Simulation summary

## CoPt₂Ni [C2/m]
optPBE-vdW results
volume per atom: 14 Å³ per atom

## Ba₅SSe₄ [Immm]
GGA-PBEsol results
volume per atom: 34 Å³ per atom

## In₃Ga₂Al₂Sb₇ [R3m]
r²SCAN results
unit cell dimension a: 4.474 Å
unit-cell edge length c: 76.76 Å
D_calc: 5.204 g cm⁻³
mean nearest-neighbour distance: 2.699 Å

## BaSrCrTaO₆ [F-43m], pressurized to 8 GPa
HSE12 results
remark: not the ground state
net magnetization: 0.3 Bohr magnetons per atom